Computed values

According to DFT (PBE), BaSrRu2O6 (space group Imm2) has a distance from ruthenium to the furthest atom in its first coordination sphere of 2.027 Å.
At the DFT (PBEsol) level, RuNbO4 (space group Cmmm) shows a distance from ruthenium to the furthest atom in its first coordination sphere of 2.007 Å.
At the DFT (PBE) level, Ru₁₁Mo (space group #25) (+2% axial strain in the [100] direction) shows a distance from ruthenium to the furthest atom in its first coordination sphere of 2.785 Å and a mean strain normal to the load axis of -0.477 %.
At the DFT-LDA level, NbRu2IrO8 (space group Cmm2) shows a distance from ruthenium to the furthest atom in its first coordination sphere of 2.034 Å.
According to rVV10, Ru₂Cl₃Br₃ (space group #38) (+2.4% (001) biaxial strain) has a distance from ruthenium to the furthest atom in its first coordination sphere of 2.529 Å and an εzz (z normal to the (001) plane) of -1.559 %.
According to DFT (PBEsol), Ru₃Pt (space group #25) (+0.8% axial strain in the [010] direction) has a distance from ruthenium to the furthest atom in its first coordination sphere of 2.748 Å and a mean strain normal to the load axis of -0.214 %.
At the DFT (PBEsol) level, Ba₂LaRuO₆ (space group #2) (+1% axial strain in the [100] direction) shows a distance from ruthenium to the furthest atom in its first coordination sphere of 1.955 Å and a mean strain normal to the load axis of -0.454 %.
According to DFT (PBE), Zr3WRu2Si3 (space group Amm2) has a distance from ruthenium to the furthest atom in its first coordination sphere of 3.057 Å.
At the r2SCAN meta-GGA level, Ru3IrO8 (space group C2/m) (-1.5% biaxial strain in the (001) plane) shows a distance from ruthenium to the furthest atom in its first coordination sphere of 1.984 Å and an εzz (z normal to the (001) plane) of 2.186 %.
At the DFT (PBE) level, TiTa₂NbRu₄ (space group #65) (at 16 gigapascals) shows a distance from ruthenium to the furthest atom in its first coordination sphere of 3.238 Å and a volume change of -5.720 %.
At the DFT (PBE) level, Ru₃NiCuAl₃ (space group #38) (-0.5% (001) biaxial strain) shows a distance from ruthenium to the furthest atom in its first coordination sphere of 3.031 Å and an εzz (z normal to the (001) plane) of 0.363 %.
At the DFT (PBEsol) level, ruthenium diselenide (RuSe₂) (space group #58) (-0.8% axial strain in the [010] direction) shows a distance from ruthenium to the furthest atom in its first coordination sphere of 2.455 Å and a mean strain normal to the load axis of 0.168 %.
At the DFT (PBE) level, Sr₃TiRu₂O₉ (space group #65) shows a distance from ruthenium to the furthest atom in its first coordination sphere of 1.989 Å.
At the DFT (PBE) level, Sr6Ru2ZnO12 (space group C2/m) (at 3 GPa) shows a distance from ruthenium to the furthest atom in its first coordination sphere of 2.054 Å and a volume change of -2.426 %.
At the r2SCAN meta-GGA level, RuV₂WO₁₀ (space group #31) (+3% (001) biaxial strain) shows a distance from ruthenium to the furthest atom in its first coordination sphere of 1.843 Å and an εzz (z normal to the (001) plane) of -3.859 %.
According to DFT (PBE), RuCo₄Cu (space group #12) (+1.2% axial strain in the [100] direction) has a distance from ruthenium to the furthest atom in its first coordination sphere of 2.568 Å and a mean strain normal to the load axis of -0.261 %.
According to r2SCAN meta-GGA, RuCo3NiSi10 (space group Cm) (+1% uniaxial strain along [010]) has a distance from ruthenium to the furthest atom in its first coordination sphere of 2.438 Å and a mean strain normal to the load axis of -0.338 %.
According to DFT (PBE), GeRuSe₄ (space group #65) has a distance from ruthenium to the furthest atom in its first coordination sphere of 2.508 Å.
At the r2SCAN meta-GGA level, Ru2Rh (space group C2/c) (-2.4% uniaxial strain along [001]) shows a distance from ruthenium to the furthest atom in its first coordination sphere of 2.720 Å and a mean strain normal to the load axis of 0.760 %.
At the r2SCAN meta-GGA level, marcasite-type ruthenium diantimonide (+1% (001) biaxial strain) shows a distance from ruthenium to the furthest atom in its first coordination sphere of 2.674 Å and an εzz (z normal to the (001) plane) of -0.510 %.
According to DFT (PBEsol), Ru₂NiAl₃ (space group #65) (+1.5% (001) biaxial strain) has a distance from ruthenium to the furthest atom in its first coordination sphere of 3.049 Å and an εzz (z normal to the (001) plane) of -1.062 %.
According to DFT (PBEsol), W₃MoRu₂ (space group #38) (at 16 gigapascals) has a distance from ruthenium to the furthest atom in its first coordination sphere of 2.793 Å and a volume change of -4.537 %.